First-principles data

Formula & Symmetry & System & Functional & Result \\
\hline
Pd$_5$Sn & C2/m, monoclinic & +3% biaxial strain in the (010) plane & DFT-PBEsol & lowest zone-centre optic mode frequency (negative when imaginary) 106.2 cm^-1 \\
Sr3CaSe8 & P2 & +1.6% uniaxial strain along [001] & PET-MAD-S 1.6+D3(BJ) (machine-learned potential) & lowest zone-centre optic mode frequency (negative when imaginary) 51.17 cm^-1 \\
CaF2-type PtGa$_2$ & - & +2% uniaxial strain along [001], other dimensions held & DFT-HSE06 & lowest zone-centre optic mode frequency (negative when imaginary) 153.9 cm^-1 \\
AuFeI$_4$ & I$\bar{4}$, tetragonal & on the lattice of AgFeI4 & MACE-MPA-0 (machine-learned potential) & lowest zone-centre optic mode frequency (negative when imaginary) 10.64 cm^-1 \\
InSbO$_4$ & C2/m, monoclinic & - & DFT-r2SCAN & lowest zone-centre optic mode frequency (negative when imaginary) 81.65 cm^-1; direction-averaged optical dielectric constant 3.757; static refractive index n(0) averaged over directions 1.938 \\
InGa$_2$P$_3$ & C222$_1$, orthorhombic & - & DFT-PBEsol & lowest zone-centre optic mode frequency (negative when imaginary) 69.34 cm^-1; average lattice thermal conductivity at room temperature 39.55 W/(m·K); average lattice thermal conductivity of the isotopically pure crystal at room temperature 40.77 W/(m·K) \\
BaSrAg$_2$P$_2$ & P$\bar{3}$m1, trigonal & -3.6% biaxial strain in the (0001) plane & N12 & lowest zone-centre optic mode frequency (negative when imaginary) 83.65 cm^-1 \\
TaW$_2$Ga & P4/mmm, tetragonal & - & DFT-PBEsol & lowest zone-centre optic mode frequency (negative when imaginary) 119.7 cm^-1; phonon resistivity ρ$_{ph}$ perpendicular to c at room temperature 45.33 μΩ·cm; phonon-limited electrical resistivity ρ$_c$ at room temperature 18.05 μΩ·cm; electron-phonon coupling strength λ 0.523; electron mean free path λ (300 K) 4.011 nm \\